First-principles data

ωB97M-V//ωB97X-D3(BJ) run on gaseous MoOCl2(NMe3), name: dichlorooxo(trimethylamine)molybdenum (remark: not checked against measurements; a ground state's spin is unsure) finished: adiabatic electron affinity EA_ad = 1.17 eV
ωB97M-V//ωB97X-D3(BJ) run on gaseous Te(vinyl)2, name: divinyltellurium (remark: not checked against measurements; the ion is at best metastable) finished: adiabatic electron affinity EA_ad = -0.34 eV, anion vertical electron detachment energy (VEDE) = 1.06 eV
ωB97M-V//ωB97X-D3(BJ) run on gaseous AlMe2(NHMe), name: dimethyl(methylamido)aluminium (remark: not checked against measurements; the ion is at best metastable) finished: adiabatic electron affinity EA_ad = -0.40 eV, anion vertical electron detachment energy (VEDE) = 0.24 eV
r2SCAN-D4//ωB97X-D3(BJ) run on gaseous TeO2Cl, name: chlorodioxotellurium (remark: this method's mean absolute error is over its lab check's limit) finished: adiabatic electron affinity EA_ad = 4.31 eV
PBE0-D3(BJ)//ωB97X-D3(BJ) run on gaseous WH2F3, name: trifluorodihydridotungsten (remark: not checked against measurements; a ground state's spin is unsure) finished: adiabatic electron affinity EA_ad = 2.05 eV, anion vertical electron detachment energy (VEDE) = 2.45 eV
B2GP-PLYP-D3(BJ)//ωB97X-D3(BJ) run on gaseous SOCl2, name: thionyl chloride finished: adiabatic electron affinity EA_ad = 2.51 eV
ωB97M-V//ωB97X-D3(BJ) run on gaseous Ga(Me-amd), name: (N,N'-dimethylacetamidinato)gallium (remark: not checked against measurements; the ion is at best metastable; a dipole-bound anion wouldn't show in this basis) finished: adiabatic electron affinity EA_ad (anion undergoes rearrangement) = -0.27 eV
CCSD(T)//ωB97X-D3(BJ) run on gaseous NbCl2, name: niobium dichloride (remark: not checked against measurements; a ground state's spin is unsure) finished: adiabatic electron affinity EA_ad = 1.37 eV, anion vertical electron detachment energy (VEDE) = 1.40 eV
B2GP-PLYP-D3(BJ)//ωB97X-D3(BJ) run on gaseous MnBr(CO)5, name: bromopentacarbonylmanganese (remark: not checked against measurements; spin-contaminated) finished: adiabatic electron affinity EA_ad = 1.50 eV, anion vertical electron detachment energy (VEDE) = 2.21 eV
ωB97M-V//ωB97X-D3(BJ) run on gaseous TiCl2(OPh), name: dichloro(phenoxo)titanium (remark: not checked against measurements) finished: adiabatic electron affinity EA_ad = 1.79 eV
B2GP-PLYP-D3(BJ)//ωB97X-D3(BJ) run on gaseous MoO2(acac), name: (acetylacetonato)dioxomolybdenum (remark: not checked against measurements; a ground state's spin is unsure) finished: adiabatic electron affinity EA_ad = 1.22 eV, anion vertical electron detachment energy (VEDE) = 1.45 eV
B2GP-PLYP-D3(BJ)//ωB97X-D3(BJ) run on gaseous SeH(tBu), name: (tert-butyl)hydridoselenium (remark: not checked against measurements; the ion is at best metastable) finished: adiabatic EA with the anion optimized to a complex of weakly interacting fragments = -0.19 eV, vertical electron detachment energy of the weakly bound anionic fragment complex = 2.27 eV